Simulation summary

Q: What does RPBE//r²SCAN+rVV10 give for the reaction Hf* + 4 F* + 4 CH4(g) → Hf vacancy + Hf(CH3)4(g) + 4 HF(g) at a top Hf atom (originally bonded to 6 F) on amorphous HfOF2 (1.39 nm² cell) (remark: r2SCAN+rVV10 missed its lab check on which materials etch; one site of one small amorphous model)?
A: The ΔE_rxn per atom removed (overall reaction) is 10.32 eV.

Task: estimate the ωB97M-V//r²SCAN+rVV10 result for the etch reaction MgF2(s) + HCOOH(g) → MgF(HCOO)(g) + HF(g) of bulk crystalline MgF2 (P42/mnm) (remark: only r2SCAN+rVV10 has a lab check's verdict).
Answer: ΔE_rxn per atom removed (overall reaction) 3.75 eV

Q: What does RPBE//r²SCAN+rVV10 give for the reaction Cu* + 2 Cl* + 2 CH3OH(g) → Cu vacancy + Cu(OCH3)2(g) + 2 HCl(g) at a top Cu atom (originally bonded to 4 Cl) on CuCl2(001) facet (lateral cell area of 1.67 nm²) (remark: r2SCAN+rVV10 missed its lab check on which materials etch; a lower magnetic state may exist; its electronic state is in doubt)?
A: The ΔE_rxn per atom removed (overall reaction) is 2.59 eV.

Task: estimate the HSE06-D3(BJ)//r²SCAN+rVV10 result for the reaction Al* + 3 F* + HBr(g) → Al vacancy + AlF2Br(g) + HF(g) at a top Al atom (originally bonded to 4 F and 2 O) on glassy AlOF (restructured surface, 1.39 nm² supercell) (remark: r2SCAN+rVV10 missed its lab check on which materials etch; one site of one small amorphous model).
Answer: ΔE_rxn per atom removed (overall reaction) 5.41 eV

Task: estimate the ωB97M-V//r²SCAN+rVV10 result for the reaction Hf* + 4 F* + 4 H2(g) → Hf vacancy + HfH4(g) + 4 HF(g) at a top Hf atom (originally bonded to 5 F and 1 O) on amorphous HfO2 surface with an F coverage of 6.7 nm⁻² (lateral cell area of 1.19 nm²) (remark: r2SCAN+rVV10 missed its lab check on which materials etch; one patch of a glass that a learned potential made; the surface is metastable, as it has a lower form).
Answer: ΔE_rxn per atom removed (overall reaction) 13.50 eV

Q: What does RPBE//r²SCAN+rVV10 give for the reaction Zr* + 4 F* + Htfac(g) → Zr vacancy + ZrF3(tfac)(g) + HF(g) (tfac = trifluoroacetylacetonate) at a top Zr atom (originally bonded to 6 F) on ZrF4 (β polymorph), (100) surface (lateral cell area of 1.54 nm²) (remark: r2SCAN+rVV10 missed its lab check on which materials etch)?
A: The ΔE_rxn per atom removed (overall reaction) is 0.86 eV.

Q: What does RPBE//r²SCAN+rVV10 give for the reaction Ga* + 3 F* + 3 CH4(g) → Ga(CH3)3(g) + 3 HF(g) at the added Ga atom (originally bonded to 6 F) on GaF3(01-12) with an extra GaF3 formula unit (lateral cell area of 2.01 nm²) (remark: r2SCAN+rVV10 missed its lab check on which materials etch)?
A: The ΔE_rxn per atom removed (overall reaction) is 3.81 eV.

Task: estimate the r²SCAN+rVV10 result for the reaction Al* + 3 F* + en(g) → Al vacancy + AlF3(en)(g) (en = ethylenediamine) at a top Al atom (originally bonded to 5 F) on α-AlF3(01-12) at its fivefold-coordinated site (lateral cell area of 1.92 nm²) (remark: not checked against measurements).
Answer: ΔE_rxn per atom removed (overall reaction) 3.50 eV

Task: estimate the r²SCAN+rVV10 result for the etch reaction HfF4(s) + 3 CH4(g) → HfF(CH3)3(g) + 3 HF(g) of bulk HfF4 (C2/c).
Answer: ΔE_rxn per atom removed (overall reaction) 9.96 eV

Task: estimate the rev-vdW-DF2//r²SCAN+rVV10 result for the etch reaction LaF3(s) + Hacac(g) → LaF2(acac)(g) + HF(g) of bulk LaF3 (P-3c1) (remark: only r2SCAN+rVV10 has a lab check's verdict).
Answer: ΔE_rxn per atom removed (overall reaction) 3.58 eV

Task: estimate the r²SCAN+rVV10 result for the reaction Mg* + 2 CF3COOH(g) → Mg vacancy holding 2 H + Mg(CF3COO)2(g) at a top Mg atom (originally bonded to 5 O) on MgO(100) at zero adsorbate coverage (lateral cell area of 1.41 nm²) (remark: this method missed its lab check on which materials etch).
Answer: ΔE_rxn per atom removed (overall reaction) 0.54 eV

Task: estimate the ωB97M-V//r²SCAN+rVV10 result for the reaction Zn* + 2 F* + 2 Hhfac(g) → Zn(hfac)2(g) + 2 HF(g) at the added Zn atom (originally bonded to 5 F) on ZnF2(110) with an extra ZnF2 formula unit (lateral cell area of 1.65 nm²) (remark: r2SCAN+rVV10 missed its lab check on which materials etch; a structure isn't fully relaxed).
Answer: ΔE_rxn per atom removed (overall reaction) 1.07 eV